We ran DFT-r2SCAN on MgSnN2 (magnesium tin nitride) in No. 122 and found that its average Bader volume per Mg atom is 5.4 Å^3, its average Bader volume per Sn atom is 14.4 Å^3 and its average Bader volume per N atom is 18.0 Å^3.